r2SCAN predicts that the Hg_Ga defect in In2GaAlAs4 in R3m, no. 160 (sublattice concentration 1/4) (remark: doubtful: it includes the strain energy of another functional's geometry) has a substitution energy of 1.60 eV. PBE gives the neutral V_As defect in NaCuAs in P63/mmc, no. 194 (24 atoms per supercell) (remark: doubtful) an average DOS within approximately ±0.4 eV of the Fermi level of 0.418 states/eV per atom. rev-vdW-DF2 gives a (11-20)-oriented surface of hcp yttrium (9.0 Å thick layer) a WF of 3.19 eV. Experiment gives Y (hcp, P63/mmc) a work function of 3.1 eV (polycrystal). PBEsol gives Mg4SnSi3N8 in P3m1, no. 156 a Hill shear modulus of 72.94 GPa, a Young's modulus E in the Hill approximation of 187.6 GPa, an elastic modulus C11 of 261.8 GPa, an elastic modulus C12 of 106.3 GPa, an elastic modulus C13 of 75.85 GPa and an elastic modulus C33 of 274.2 GPa.